Calculated properties

* Lu + Hg system (two neutral atoms in free space), lowest electronic state found, classical scattering by the repulsive part of the potential, by centre-of-mass energy: scalar-relativistic LDA (remark: not checked against measurements) MTCS at 100 eV 5.55 Å², MTCS at 300 eV 3.65 Å², MTCS at 1000 eV 2.18 Å², MTCS at 3000 eV 1.29 Å²